Simulation summary

compound	space group	case	method	remark	one third of the trace of the isotropic elastic dipole tensor, Tr(P)/3 (positive if the defect expands the lattice) [eV]
rock salt TiC	Fm$\bar{3}$m	Mn$_{Ti}$	r2SCAN	not checked against measurements	-4.3